Calculated properties

Crystal	Space group	System	Theory	Remark	Specific surface energy [J m⁻²]
MgZn2O3	P-3m1	(11-20) surface, 6.0 Å film	OFR2	doubtful: it includes the strain energy of another functional's geometry	1.80